crystal & space group & case & functional & average volume per atom [Å³ per atom] \\
\hline
MgGe2 & I4/mmm & - & MS-B86bl & 19.1 \\
MgCoPtIn & P4/mmm & - & SevenNet-0 (machine-learned potential) & 15.7 \\
LiNaBi2S4 & P2/m & - & PET-MAD-S 1.6 (machine-learned potential) & 22.8 \\
Ca3Sc3Ge2TaO14 & P321 & - & MACE-MPA-0 (machine-learned potential) & 13.9 \\
PbHg3Te4 & R3m & - & DFT-r2SCAN & 38.4 \\
Sn3Si3C4Ge2 & P3m1 & P = 2 GPa & rVV10 & 17.1 \\
Ti3Rh6SnGe2 & Immm & - & MACE-MPA-0 (machine-learned potential) & 14.8 \\
CuRh5Al9 & R3 & - & MACE-MPA-0 (machine-learned potential) & 15.6 \\